Simulation summary

a mean-field microkinetic model on optB88-vdW//rev-vdW-DF2 (worse than guessing on published processes) predicts that thermal ALD of Ru on Ru(0001) from Ru(PF3)5, then CH3CH2OH (doses: 10 Pa for 2 s then 100 Pa for 10 s, with 5 s purges) (remark: this model missed its lab check; no growth of Ru, with solid C favoured; that may be false, as this functional puts deposition too far uphill) has a net areal density of Ru atoms added per cycle at 100 °C of 0.00 atoms/nm², a net areal density of Ru atoms added per cycle at 200 °C of 0.00 atoms/nm², a net areal density of Ru atoms added per cycle at 300 °C of 0.00 atoms/nm² and a net areal density of Ru atoms added per cycle at 400 °C of 0.00 atoms/nm².